Simulation summary

formula	symmetry	system	method	remark	result
EuRh2Ge2	I4/mmm, no. 139	-	DFT (r2SCAN)	-	volume per atom 18 Å³ per atom
Y3Cu3Al2In	Amm2, no. 38	-	AM05	doubtful: it includes the strain energy of another functional's geometry	ΔE_mix vs. P-62m YCuIn and P-62m YCuAl 1.927 meV atom⁻¹
(0001) Pd2Ag7 surface	P-31m, no. 162	13.9 Å film	DFT (r2SCAN)	-	E_vac − EF 4.4 eV
MnCoFe6Ni16	Cmmm, no. 65	-	MEAM (force field)	-	volume per atom 11 Å³ per atom
rocksalt CdS	Fm-3m, no. 225	palladium replacing cadmium, 1 in 27	OFR2	doubtful: it includes the strain energy of another functional's geometry	substitution energy E_sub 1.1 eV
MgVF6	R-3, no. 148	neutral fluorine self-interstitial, 32-atom cell	DFT (r2SCAN)	-	electronic density of states near the Fermi level (within about 0.4 eV) 0.195 states/eV per atom; spin polarisation in the vicinity of the Fermi level 88.97 %; total spin moment ms of the cell 3 Bohr magnetons; maximum atom-resolved spin moment 0.802 Bohr magnetons
Sc4RhNi2	R-3m, no. 166	neutral scandium vacancy (11-fold site), 28-atom cell	DFT-LDA	-	electronic density of states near the Fermi level (within about 0.4 eV) 0.708 states/eV per atom
Lu4ZrTi3O14	R-3m	-	DFT (r2SCAN)	-	onset of the high-absorption region (α ≥ 10/μm) 3.591 eV; optical reflectivity at a wavelength of 589 nm 16.71 %; n(589 nm) 2.383; extinction coefficient κ (λ = 589 nm) 0.000; n(193 nm) 2.533; extinction coefficient κ (λ = 193 nm) 0.724
kesterite-type Cu2ZnGeS4	-	manganese replacing zinc, 1 in 5	MACE-MPA-0 (machine-learned potential)	-	substitution energy E_sub 0.3 eV
(0 1 0) ScAu5 surface	C2/m, no. 12	8.1 Å film	HSE12	-	electronic density of states near the Fermi level (within about 0.2 eV) 0.318 states/eV per atom
Mo5WGe6Si6	Amm2, no. 38	-	hybrid DFT (HSE06)	-	calculated E_gap 0.0 eV
K2VBr6	-	(111) thin film, about 12 Å thick (on the ordered crystal's own axes)	hybrid DFT (HSE06)	doubtful	conduction band minimum below the vacuum level 5.1 eV
(0001) Mg2Sc2Ag3 surface	R-3m, no. 166	21.3 Å film	r2SCAN+SOC	-	E_vac − EF 3.7 eV
(0 0 1) LaIrIn2 surface	Cmcm, no. 63	8.1 Å film	hybrid DFT (HSE06)	doubtful: it includes the strain energy of another functional's geometry	specific surface energy 1.2 J m⁻²
LaScP2	-	(11-20) thin film, about 12 Å thick (on the ordered crystal's own axes), with Lu for the outermost La	hybrid DFT (HSE06)	-	electronic density of states near the Fermi level (within about 0.2 eV) 0.121 states/eV per atom
Pb2CdSnTe4	R3m, no. 160	-	DFT (r2SCAN)	-	calculated E_gap 0.4 eV
Ca2Ru4B2Sn3Si	I4mm	-	hybrid DFT (HSE06)	-	calculated E_gap 0.0 eV
Mn3Ge	Pm-3m	(311) surface, 5.4 Å film	DFT (PBEsol)	doubtful	E_vac − EF 4.2 eV
K2NiF4-type Ca2SiO4	-	scandium replacing calcium, 1 in 18	DFT (PBEsol)	-	total spin moment ms of the cell 1 Bohr magnetons; maximum atom-resolved spin moment 0.425 Bohr magnetons
SrLaAgSTe2	Cmcm	(010) surface, 14.4 Å film	DFT (r2SCAN)	-	conduction band minimum below the vacuum level 2.4 eV
(10-10) Ba2NF surface	R-3m, no. 166	5.7 Å film	DFT (r2SCAN)	-	specific surface energy 0.6 J m⁻²
(1 0 1) Hf4TiZn5 surface	P4/mmm, no. 123	9.5 Å film	HISS	-	specific surface energy 2.1 J m⁻²
SrTaIr	P4/nmm, no. 129	neutral tantalum vacancy, 24-atom cell	OFR2	-	electronic density of states near the Fermi level (within about 0.4 eV) 0.802 states/eV per atom
(0 0 1) Ba2AuSe surface	Pmmn, no. 59	9.4 Å film	hybrid DFT (HSE06)	-	calculated E_gap 0.0 eV
(1 0 0) RhNiP surface	P4/nmm, no. 129	8.7 Å film	BEEF-vdW	-	E_vac − EF 5.2 eV
(11-20) WCuAl surface	P3112, no. 151	8.8 Å film	r2SCAN+SOC	-	specific surface energy 2.1 J m⁻²
(0 1 0) Fe3PdNi6 surface	P21/m, no. 11	8.1 Å film	DFT (r2SCAN)	-	specific surface energy 2.0 J m⁻²
TiNi2Al	Fm-3m, no. 225	-	DFT (PBEsol)	-	ΔHf -0.6 eV atom⁻¹
TiGeO4	I-4m2	(100) surface, 5.6 Å film	DFT-LDA	-	ionisation energy 7.0 eV
(10-11) NiCu2Sn4 surface	R-3m, no. 166	10.8 Å film	DFT-LDA	-	E_vac − EF 4.4 eV
CrPS3Te	C2/m	sheet, 1 layer	DFT-LDA	-	calculated E_gap 0.2 eV
BaPt2P	Fddd, no. 70	-	hybrid DFT (HSE06)	-	volume per atom 26 Å³ per atom